1. niobium telluride (NbTe<sub>2</sub>) (space group R3m, no. 160): HSE06+D3(BJ) electronic density of states near the Fermi level (within about 0.2 eV) 0.652 states/eV per atom, average v<sub>F</sub> 3.615 10⁵ m/s
2. Mo2WAl (space group Fm-3m): r2SCAN-L electronic density of states near the Fermi level (within about 0.2 eV) 0.872 states/eV per atom, average v<sub>F</sub> 4.228 10⁵ m/s
3. ScRhCuAl intermetallic (space group F-43m, no. 216): optB88-vdW electronic density of states near the Fermi level (within about 0.2 eV) 0.580 states/eV per atom, average v<sub>F</sub> 5.095 10⁵ m/s
4. CoCuAl (space group I4mm), -2.4% uniaxial strain along [110]: LDA electronic density of states near the Fermi level (within about 0.2 eV) 0.539 states/eV per atom, average v<sub>F</sub> 3.590 10⁵ m/s
5. scandium aluminum nitride (Sc<sub>3</sub>AlN) (space group Pm-3m, no. 221): LDA electronic density of states near the Fermi level (within about 0.2 eV) 0.441 states/eV per atom
6. V3Mo2 (space group R-3m), at 12 GPa: PBEsol electronic density of states near the Fermi level (within about 0.2 eV) 0.788 states/eV per atom
7. W3Ru (space group Fm-3m): r2SCAN+rVV10 electronic density of states near the Fermi level (within about 0.2 eV) 0.995 states/eV per atom, average v<sub>F</sub> 4.296 10⁵ m/s
8. RhAl intermetallic (space group P2/m, no. 10): r2SCAN electronic density of states near the Fermi level (within about 0.2 eV) 0.539 states/eV per atom, isotropically averaged Drude plasma energy 4.843 eV, directionally averaged resistivity–mean free path product 11.32 10⁻¹⁶ Ω m²
9. CaScCu<sub>2</sub>Pb<sub>2</sub> intermetallic (space group P-3m1, no. 164): mBEEF electronic density of states near the Fermi level (within about 0.2 eV) 0.422 states/eV per atom
10. D022 VAl<sub>3</sub>, under +2.25% shear between [100] and [001]: rVV10 electronic density of states near the Fermi level (within about 0.2 eV) 0.252 states/eV per atom, average v<sub>F</sub> 1.980 10⁵ m/s, strain energy 2.467 meV/atom, tangential stress 2.387 GPa
11. IrRh intermetallic (space group P4/mmm, no. 123): PBEsol electronic density of states near the Fermi level (within about 0.2 eV) 1.087 states/eV per atom, average v<sub>F</sub> 6.021 10⁵ m/s, isotropically averaged Drude plasma energy 9.910 eV, in-plane Drude plasma frequency 9.996 eV, intraband plasma energy for polarisation parallel to the c axis 9.736 eV, directionally averaged resistivity–mean free path product 3.647 10⁻¹⁶ Ω m²
12. Sn<sub>3</sub>TeS<sub>3</sub>Se<sub>2</sub> (space group P3m1, no. 156): r2SCAN+rVV10+SOC electronic density of states near the Fermi level (within about 0.2 eV) 0.133 states/eV per atom